Computed values

crystal  space group  system  method  remark  quadrupole coupling constant eQV_zz/h for titanium-47 [MHz]
monoclinic HfO2  P21/c  Ti on Hf's site next to Zr on Hf's site, charge -2, spin 1, about C1 symmetry, nucleus: Ti with 7 O at 2.14 to 2.34 Å, part of the defect and with the most spin  r2SCAN on HSE06 geometries  not checked against measurements  -19.7